formula  symmetry  case  theory  remark  result
Mg/Ti co-substituted wurtzite GaN with cation-site fractions of 16.7% Mg and 16.7% Ti  -  (0001) film, +2% epitaxial strain, one Ga32Mg8Ti8N48 SQS supercell  DFT-r2SCAN  not checked against measurements  √(C_33^D/ρ) 7.29 km s⁻¹
Si(111) with a full layer of Cl, one on each top Si atom  -  etch step (*Si)2SiCl2 → the surface without it + SiCl2(g) (SiCl2 leaving; once the site has reacted with 1 Cl2), simulation cell with a 1.15 nm² cross-section parallel to the surface  HSE06-D3(BJ)//r2SCAN+rVV10  not checked against measurements; an adsorbed atom starts beneath the surface; includes the strain of a crowded layer; other bonds change too  ΔE_rxn before desorption of the products 0.61 eV
gaseous BCl2(PH3)  -  name: dichloro(phosphine)boron  G0W0@ωB97X-D3(BJ)//ωB97X-D3(BJ)  not checked against measurements  E_B of occupied level 1 (numbered from the HOMO, degenerate levels grouped) 6.7 eV; E_B of occupied level 2 (numbered from the HOMO, degenerate levels grouped) 11.3 eV; E_B of occupied level 3 (numbered from the HOMO, degenerate levels grouped) 11.6 eV; E_B of occupied level 4 (numbered from the HOMO, degenerate levels grouped) 12.3 eV; E_B of occupied level 5 (numbered from the HOMO, degenerate levels grouped) 12.8 eV; E_B of occupied level 6 (numbered from the HOMO, degenerate levels grouped) 13.8 eV
monoclinic zirconia  P21/c, no. 14  substitutional Sr impurity at the Zr site (SrZr), spin magnetic moments of 2 and 1 μB in charge states +2 and +1, respectively, metastable in charge state +1  DFT-HSE06  the same atoms are lower as another defect; the host also self-traps holes; such energies were too low in their lab check  vertical photoionization energy for hole emission from charge state +2 1.80 eV
interstitial oxygen near the interface between amorphous HfO2 and the underlying amorphous SiO2  -  located 1.0 Å from interface 2 within a-HfO2, at q = +2 bonded to 2 Hf + 1 O, at q = -2 bonded to 2 Hf + 1 Si  DFT-HSE06  one site in one model; the defect moves or rebonds away from this site; this method missed its lab check; includes rebonding  mass-weighted displacement ΔQ between charge states +2 and 0 22.7 amu^½ Å
β-Si3N4(0001) with 6.0 NH2/nm² and 6.0 NH/nm² after substituting Cl for 4.0 NH2/nm²  -  one impact of a neutral 25 eV Ar atom, incident along the normal, aimed at a point 0.1 Å from the highest Si atom, on a line that passes 0.53 Å from H 0.8 Å above the top and 0.93 Å from N at the top, slab at 0 K  r2SCAN molecular dynamics  one trajectory, not a mean  max. Ar depth relative to the highest host atom (positive below, negative above) 0.15 angstrom; r_min(projectile–Cl) over the trajectory 2.56 angstrom; r_min(projectile–H) over the trajectory 1.49 angstrom; r_min(projectile–N) over the trajectory 1.92 angstrom; r_min(projectile–Si) over the trajectory 1.91 angstrom
zinc-blende GaAs  F-43m  Si on As's site next to Zn on Ga's site, charge -1, spin 1/2, about C3v symmetry, nucleus: Ga with 4 As at 2.45 to 2.46 Å, 6.18 Å from the atom with the most spin, mean of 3 alike  DFT-HSE06  -  spin-up minus spin-down electron count in the atom's Voronoi cell 0.015 electrons; integrated s spin density inside the atomic PAW sphere 0.002 electrons; N_p↑ − N_p↓ in the atom's PAW sphere 0.011 electrons; N_d↑ − N_d↓ in the atom's PAW sphere 0.003 electrons
inward migration of C at the (0001) surface of ferromagnetic Co  -  2.1 C atoms per nm², from the lowest-energy adsorption site to the lowest-energy subsurface site at depth ≤ 2.15 Å  rev-vdW-DF2 + harmonic transition-state theory  this method missed its lab check  rate constant at 200 °C expressed as log₁₀(k/s⁻¹) 0.7; rate constant at 300 °C expressed as log₁₀(k/s⁻¹) 2.8; rate constant at 400 °C expressed as log₁₀(k/s⁻¹) 4.3
zirconium carbide  Fm-3m, no. 225  vacancy-mediated Ge diffusion, Zr sublattice, paired with V_Zr, rich limits at the elemental references or the onset of spontaneous vacancy formation, other compounds not considered  DFT-r2SCAN  this method missed its lab check; a lower path may be missing; diffusion in real samples may be far faster  activation energy for diffusion including vacancy formation in the zirconium-rich limit 9.28 eV; activation energy for diffusion including vacancy formation in the carbon-rich limit 8.14 eV
interstitially incorporated Ni in amorphous WO3  -  lowest-energy site per supercell, averaged over supercells  r2SCAN+rVV10 on r2SCAN geometries  not checked against measurements; a learned potential made the glass; charge or spin leaves the guest in some cells  (3+/2+) CTL above the VBM 0.61 eV
reaction Ni(EtCp)2* → Ni(cyclo[C(CHCH3)CHCHCHCH])(EtCp)* + H* on Ni/Si-terminated NiSi(111) precovered with 3.9 I per nm²  -  1.54 nm² of surface per periodic cell  harmonic transition-state theory on rev-vdW-DF2  this method missed its lab check on clean surfaces' barriers; the layer rearranges into a higher form than its reference, and a lower one may exist; any barrier to entering the layer is left out; may be too fast, as any rise to the separated fragments isn't counted  base-10 logarithm of the reaction probability per incident gas molecule at 300 °C, if not blocked by the layer -0.1
the reaction CH2C* → CHC* + H* on Al/Ru-terminated RuAl(110)  -  -  RPBE//rev-vdW-DF2  not checked against measurements  reaction energy E_rxn, non-interacting separate adsorbates 0.09 eV